DFT (PBEsol) gives Na2TiWO6 [P4/mmm] a DOS within ~0.2 eV of EF of 0.070 states/eV per atom. r2SCAN meta-GGA predicts that B2 HfRu has a DOS within ~0.2 eV of EF of 0.179 states/eV per atom and an average Fermi velocity of 6.818 10⁵ m/s. DFT-LDA gives Co₃NiGe₄ [No. 146] ((0001) biaxial strain, ε = -0.8%) (remark: doubtful: the k-mesh, or the interpolation on it, may be too coarse) a DOS within ~0.2 eV of EF of 0.424 states/eV per atom. PBE+D3(BJ) predicts that AgAu₅AlSn [No. 160] has a DOS within ~0.2 eV of EF of 0.287 states/eV per atom. DFT (PBEsol) predicts that FeNbSe₄ [No. 10] (at p = 3 GPa) has a DOS within ~0.2 eV of EF of 0.636 states/eV per atom and a maximum site-projected spin moment of 0.000 Bohr magnetons. r2SCAN meta-GGA gives LiMgH2 [P4/mmm] (at 10 GPa) a DOS within ~0.2 eV of EF of 0.183 states/eV per atom and an average Fermi velocity of 6.887 10⁵ m/s. DFT (PBEsol) gives hcp Ag [No. 194] a DOS within ~0.2 eV of EF of 0.279 states/eV per atom, an average Fermi velocity of 13.37 10⁵ m/s, a direction-averaged ωp of 9.105 eV, an in-plane Drude plasma frequency of 9.126 eV, a Drude ħω_p (c-axis component) of 9.064 eV and a bulk resistivity × MFP, directional mean of 8.230 10⁻¹⁶ Ω m². Experiment gives Ag (Fm-3m) a plasma energy of 9 eV (approximate, Drude plasma energy), a plasma energy of 8.81 eV and a plasma energy of 9.02 eV (Drude fit to optical data). DFT (PBE) gives Ta₂V₃CN₄ [No. 139] a DOS within ~0.2 eV of EF of 0.650 states/eV per atom.